Computed values

PBEsol predicts that the Se(Cl) defect in PbFCl-type GdOCl (substitution level 1/8) has a M_tot per cell of 57 Bohr magnetons and a maximum atom-resolved spin moment of 6.857 Bohr magnetons.

HSE06 predicts that the Ag(Ca) defect in Ca₂SiS₄ in Fddd, No. 70 (substitution level 1/8) has a ΔE_sub of 5.3 eV.

r2SCAN gives ZnAl₂SiAs₄ in I-42m, No. 121 a compression modulus of 76 GPa.

r2SCAN gives the neutral Bi(Sc) defect (next to 1 As, 2 Bi and 3 Sb) in Sc₄AsSb₂Bi in P2/m, No. 10 (32-atom supercell) a mean outward relaxation of the nearest neighbours around the defect of 0.105 angstrom and a maximum displacement of a host atom from its unrelaxed position of 0.115 angstrom.

HISS+SOC predicts that the (11-20) facet of Mg₂Pb₃S₃Se₂ in R3m, No. 160 (d_slab = 4.0 Å) has a calculated smallest valence-to-conduction band gap at the same k-point of 3.038 eV.

HSE06 gives Sc2PSe in R-3m a density of states N(E) averaged over approximately EF ± 0.4 eV of 0.308 states/eV per atom.

rev-vdW-DF2 gives S substituting for B in AlB2-type TiB2 in P6/mmm (1 in 16) a density of states N(E) averaged over approximately EF ± 0.4 eV of 0.281 states/eV per atom.

r2SCAN predicts that Hf3NbCN2 in I4mm has a cell length a of 4.511 angstrom, a c of 9.099 angstrom, a crystal density of 11.99 g/cm3, a mean nearest-neighbour distance of 2.209 angstrom and a minimum distance between any two atoms of 2.143 angstrom.